Calculated properties

formula & symmetry & theory & remark & result \\
\hline
BaTeSe & #38 & r2SCAN+rVV10 & - & formation energy -1.49 eV/atom \\
Sr5Ag2Zn & #140 & r²SCAN & metallic, and in good metals electrons carry most of the heat & bulk over shear modulus 2.04; longitudinal sound speed 3.03 km/s; transverse sound speed 1.65 km/s; mean sound speed 1.84 km/s; Debye temperature 166 K; minimum lattice thermal conductivity 0.32 W/(m K) \\